Simulation summary

| Formula | Symmetry | Theory | Volume per atom [Å3/atom] |
|---|---|---|---|
| La₃Ru₂Si₄ | #12 | r²SCAN | 21.4 |
| BiMoO₄Br | #12 | r²SCAN | 19.4 |
| Co5Ga | Cmmm | r²SCAN | 11.3 |
| KMgI₂Cl | #11 | r2SCAN+rVV10 | 33.7 |
| TaMo₉ | #11 | r²SCAN | 15.8 |
| CsPa(PO₄)₂ | #147 | r²SCAN | 18.6 |
| Ca₂CuGa₆ | #164 | r²SCAN | 18.8 |
| Zr₄N₃ | #12 | r²SCAN | 13.9 |
| RbSrIrCl6 | P312 | r2SCAN+rVV10 | 31.2 |
| C₁₃H₁₁ClO₃ | #4 | r2SCAN+rVV10 | 9.6 |
| Au2Sn3 | C2/m | r²SCAN | 25.1 |
| K2AgFeF6 | Fm-3m | r2SCAN+U | 15.8 |